DFT results

r2SCAN+rVV10 gives the reaction Bi(CH3)3(g) → Bi(CH3)2* + CH3* (dissociative adsorption; Bi(CH3)2 goes to the P atom and CH3 to the In atom) at two bonded surface atoms (bare In and bare P) on clean (110)-oriented InP surface (1.47 nm² supercell) a saddle-point distance R(Bi···P) of the bond formed in the reaction of 3.10 Å, a saddle-point distance R(C···In) of the bond formed in the reaction of 2.29 Å and a saddle-point distance R(Bi···C) of the bond broken in the reaction of 3.00 Å.